First-principles data

Calculations on Si in an interstitial position (Si<sub>i</sub>) in molybdenite (molybdenum disulfide) (#194) with HSE06 yield a Si–S nearest-neighbour bond length for charge -2 of 1.93 Å.
Calculations on Si in an interstitial position (Si<sub>i</sub>) in hexagonal cadmium sulfide with HSE06 yield a Si–S nearest-neighbour bond length for charge +2 of 2.36 Å and a Si–S nearest-neighbour bond length for charge 0 of 2.23 Å.